[LAK on r2SCAN geometries] amorphous phase of InGaZnO4 (270 K/ps quench), O atom (of a hydroxyl; neighbours Ga at 1.93 Å (which has 4 O), Ga at 2.05 Å (5 O), In at 2.57 Å (5 O); H at 0.982 Å; 0.98 Å from the defect) at interstitial H (charge +1; as a hydroxyl; nearest metals Ga at 2.3 Å, Ga at 2.5 Å, In at 3.2 Å, Ga at 3.4 Å and In at 3.5 Å) (remark: such values missed their lab check; a learned potential made the glass; includes a lasting rearrangement of the glass; the sign means little, as η is near 1): ¹⁷O QCC (C_Q) = -5.56 MHz, ηQ = 0.94